[PBEsol+DMFT] hexagonal TiB₂, uniaxial [112̄0] strain of +3.6%: largest long-lived d-shell local moment in the paramagnetic state = 0.053 μB, largest unscreened (instantaneous) d-shell local moment = 1.553 μB, quasiparticle mass renormalisation = 1.087
[PBEsol+DMFT] Mn₃Cr₅Fe₃Si₅ (space group No. 160), -3% (0001) biaxial strain: largest long-lived d-shell local moment in the paramagnetic state = 2.132 μB, largest unscreened (instantaneous) d-shell local moment = 2.681 μB
[PBEsol+DMFT] CoPtCu3Al3 (space group P4mm): largest long-lived d-shell local moment in the paramagnetic state = 0.320 μB, largest unscreened (instantaneous) d-shell local moment = 1.328 μB, quasiparticle mass renormalisation = 1.361
[PBEsol+DMFT] LaNiNb2O7Cl (space group P4/mmm): largest long-lived d-shell local moment in the paramagnetic state = 1.887 μB, largest unscreened (instantaneous) d-shell local moment = 1.925 μB
[PBEsol+DMFT] VHf₃S₄Te₄ (space group No. 156), shear strain of +3.6% between the [112̄0] and [0001] directions: largest long-lived d-shell local moment in the paramagnetic state = 1.258 μB, largest unscreened (instantaneous) d-shell local moment = 2.219 μB, quasiparticle mass renormalisation = 2.117
[PBEsol+DMFT] Hf₂FePb (space group No. 63): largest long-lived d-shell local moment in the paramagnetic state = 0.643 μB, largest unscreened (instantaneous) d-shell local moment = 1.825 μB, quasiparticle mass renormalisation = 1.661
[PBEsol+DMFT] W3TiC2Ge2 (space group P3m1): largest long-lived d-shell local moment in the paramagnetic state = 0.012 μB, largest unscreened (instantaneous) d-shell local moment = 1.570 μB, quasiparticle mass renormalisation = 1.015
[PBEsol+DMFT] Tl₂RuCl₂Br₄ (space group No. 12): largest long-lived d-shell local moment in the paramagnetic state = 1.710 μB, largest unscreened (instantaneous) d-shell local moment = 2.111 μB